Calculated properties

Calculations on K3B6O10Br (R3m) with r²SCAN+U ΔSCF yield a Stokes shift ΔS of Eu²⁺ of 0.37 eV and an E_CBM − E(Eu²⁺ 5d) of 1.51 eV. With vdW-DF-cx, we obtain for ordered BeTe0.25Se0.75 (I-42m) a magnetization M of 0.00 Bohr magnetons per atom. Calculations on Rb2SbF5 (Cmcm) with HSE06 yield a theoretical smallest valence-to-conduction band separation at the same k-point of 6.24 eV. With r²SCAN+rVV10, we obtain for the (100) surface of rock-salt LaSe (Fm-3m) a work function of 2.42 eV. Calculations on KBi2CuS4 (P2/m) with PBEsol yield a formation energy per atom of -0.55 eV per atom. With r2SCAN, we obtain for LaRhSi (P213) a magnetization M of 0.00 Bohr magnetons per atom. Calculations on the (110) surface plane of Sr3NPo (Pm-3m) with r²SCAN+rVV10 yield a γ_surf of 0.41 J m-2. Calculations on the (001) surface plane of Sc2Ni2SnSb (P-4m2) with RPBE yield a ΔE_C (RPBE) of 3.08 eV. With r2SCAN, we obtain for KPbBiF6 (P-6) a magnetization M of 0.00 Bohr magnetons per atom. With r2SCAN, we obtain for BaCuTeF (P4/nmm) a volume of 23.0 Å^3/atom. With r2SCAN, we obtain for GdRhSi3 (I4mm) a magnetization M of 0.00 Bohr magnetons per atom. With r2SCAN, we obtain for NdIrGe3H (Cm) a theoretical density of 8.94 g cm⁻³ and a N(E_F) of 0.221 per eV per atom. With HSE06, we obtain for tetragonal PbTiO3 a theoretical smallest valence-to-conduction band separation at the same k-point of 3.98 eV. Calculations on La(CN)3 (Fm-3m) with r²SCAN+rVV10 yield a formation energy per atom of -0.12 eV per atom. Calculations on Pb2BiF7 (Cm) with r2SCAN yield a theoretical density of 8.02 g cm⁻³, an energy above the lowest-energy combination of other phases of 41 meV/atom and a cohesion energy of 3.96 eV per atom. Calculations on BaPtZn (Pnma) with r²SCAN+rVV10 yield a volume of 23.5 Å^3/atom. Calculations on La2CuGaSi (Cmcm) with PBEsol yield a theoretical density of 6.38 g cm⁻³ and a N(E_F) of 0.67 per eV per atom. Calculations on Gd2Cu3 (I4/mmm) with r2SCAN yield a volume of 19.1 Å^3/atom. With PBE, we obtain for CsTi2SeS3 (R-3m) a theoretical energy band gap of 0.00 eV. Calculations on HfO2: the (−111) surface of monoclinic HfO2 with 1 C, 2 F and 3 H added, structure 7b0855 with our DFT code (PBEsol) yield a net change in energy since the start of -0.77 eV. Calculations on BaInGeH (R3m) with r²SCAN+rVV10 yield a magnetization M of 0.00 Bohr magnetons per atom. Calculations on Al-doped GeSi (5% Si, [Al] = 10^20.11 cm⁻³) grown at 550 °C with VASP (PBEsol) (remark: an upper limit) yield a log10 of the compensating charge density in e/cm³ of 12. Calculations on KW4P5 (P63/mmc) with PBE yield a theoretical density of 9.29 g cm⁻³, an energy above the lowest-energy combination of other phases of 23 meV/atom, a cohesion energy of 5.59 eV per atom and a N(E_F) of 0.32 per eV per atom. With r2SCAN, we obtain for ThPd3Al2 (P6/mmm) a magnetization M of 0.07 Bohr magnetons per atom. With PySCF (B3LYP, small basis), we obtain for HF with acetic acid, 200 °C, 15000 Pa (remark: the pressure is the additive's, beside 1,000 Pa of HF) a helper's saddle-point energy on nitride of -0.25 eV, a fraction of the nitride etch rate due to the additive of 0.82, a co-reactant-assisted TS energy on oxide of 0.00 eV, a decimal logarithm of the rate of nitride etching in nm per minute of -1.92 and a log10 selectivity towards nitride of 2.11. Calculations on CuSb2Se4 (P3m1) with PBE yield a theoretical density of 5.57 g cm⁻³, an energy above the lowest-energy combination of other phases of 36 meV/atom, a cohesion energy of 2.96 eV per atom and a N(E_F) of 0.64 per eV per atom. With PBE, we obtain for the (100) surface of LiO (Fm-3m) a γ_surf of 0.34 J m-2. Calculations on spinel Y2CdTe4 (Fd-3m) with r2SCAN yield a formation energy per atom of -1.36 eV per atom. With band alignment in G0W0 (on r²SCAN's bands), we obtain for the (001) surface plane of TaS2Br2 (P-1) a G0W0 ionization potential of 6.29 eV and a depth of the G0W0 quasiparticle conduction band edge below the vacuum level of 3.44 eV. Calculations on Ti2CuCd (P4/mmm) with r2SCAN yield a volume of 16.4 Å^3/atom. With HSE06, we obtain for BaMg2BiSb (P3m1) a theoretical smallest valence-to-conduction band separation at the same k-point of 1.51 eV, a theoretical density of 5.16 g cm⁻³ and an energy above the lowest-energy combination of other phases of 2 meV/atom. With r2SCAN, we obtain for Pb5Sn4Te10 (C2/m) a theoretical density of 7.15 g cm⁻³, an energy above the lowest-energy combination of other phases of 12 meV/atom, a cohesion energy of 2.99 eV per atom and a N(E_F) of 0.03 per eV per atom.